Sc5Mn4Pd (P4/mmm); MACE-MPA-0 (machine-learned potential); B0 63 GPa
Au3InSn3Bi (Pmmm); DFT (PBEsol); ΔHf -0.07 eV per atom
Hf2Ir5Mn (Amm2); BEEF-vdW; net magnetic moment μ 0.42 μ_B/atom
ZrCrSb (Pnma), +0.8% uniaxial strain parallel to [010]; DFT (r2SCAN); unit cell dimension a 6.936 Å; unit-cell edge length b 4.179 Å; unit-cell edge length c 8.279 Å; density ρ 7.334 g/cc; average distance from each atom to its closest neighbor 2.775 Å; minimum first-shell coordination distance d_min of Cr 2.697 Å